Simulation summary

The reaction HfCl4 → HfCl3* + Cl* at a full inhibitor layer of 1,2,4-triazole (bound by triazole + OH* → C2H2N3* + H2O; 4.2 per nm²) on amorphous HfO2 with 6.7 OH per nm² (1.19 nm² cell, gas at 10 Pa) was studied in transition-state theory on rev-vdW-DF2//r²SCAN+rVV10 (remark: not checked against measurements; one patch of a glass that a learned potential made; with estimated vibrations), where its base-10 logarithm of the unimolecular rate constant from the adsorbed state in s⁻¹ at 250 °C equals -10.4.